Computed values

r2SCAN meta-GGA predicts that CaRu2Ge2 in I4/mmm has a DOS(EF) of 0.38 per eV per atom.
r2SCAN meta-GGA predicts that La3In2Al4 in C2/m has a DOS(EF) of 0.50 per eV per atom.
r2SCAN meta-GGA predicts that Ti3MoIr in Cmcm has a DOS(EF) of 0.35 per eV per atom.
r2SCAN meta-GGA gives Ca3ZnGa2 in P4/mmm a DOS(EF) of 0.50 per eV per atom.